Simulation summary

Q: What does r²SCAN+rVV10 give for a neutral germanium-on-iron antisite defect (next to 1 Co, 9 Fe and 4 Ge) in rhombohedral Fe₄CoGe₂ in #166 (28-atom simulation cell)?
A: The density of states within about 0.4 eV of the Fermi level is 0.549 states/eV per atom, the spin polarisation near the Fermi level is -37.52 %, the net spin moment of the cell is 41.12 μB and the largest spin moment on one atom is 2.826 μB.